Compound; Method; Remark; kex,down per path (T = 25 °C) [s⁻¹]; kex,down per path (T = 100 °C) [s⁻¹]; kex,down per path (T = 250 °C) [s⁻¹]; kex,down per path (T = 400 °C) [s⁻¹]
stepped V(110) surface with a single Cu adatom at a close-packed step; transition-state theory on r²SCAN+rVV10 with PBEsol's prefactor; "this method missed its lab check on barriers; the program warned about an electronic state; the prefactor is assumed, and may be tenfold off"; 460000; 9.5e+06; 3e+08; 2e+09
individual In adatom at the Au(111) B-step with triangular microfacets; transition-state theory on PBEsol with r²SCAN+rVV10's prefactor; "the same calculation in r2SCAN+rVV10 missed its lab check on barriers; the prefactor is assumed, and may be tenfold off"; 2.8e+08; 1.5e+09; 1e+10; 2.9e+10